First-principles data

4H-CSi, O in an interstitial position complexed with Al incorporated on the Si sublattice (O(i)–Al(Si)), 4H polytype, charge 0, spin 1/2, on the quasi-cubic site of Si, about Cs symmetry, nucleus: C with 4 Si at 1.86 to 1.90 Å, 2.84 Å from the atom with the most spin, mean of 2 alike
functional: r²SCAN on HSE06 geometries
remark: in a test radical the isotropic part was over 25% off the all-electron value
isotropic ¹³C hyperfine coupling constant: 20.4 MHz
anisotropic ¹³C HFC A_aniso (A∥ = A_iso + 2A_aniso): 4.19 MHz